Mg5Hg3S8 (P3m1) / PET-OMat-S (machine-learned potential) / Hill shear modulus 17.88 GPa / VRH Young's modulus 48.23 GPa / C11 78.27 GPa / C12 44.97 GPa / C13 37.68 GPa / C33 80.53 GPa